Computed values

La3Zn2In3 in Immm, No. 71 by r2SCAN meta-GGA → nearest neighbours (Zn–In) 2.87 Å, nearest neighbours (La–Zn) 3.00 Å, nearest neighbours (La–In) 3.47 Å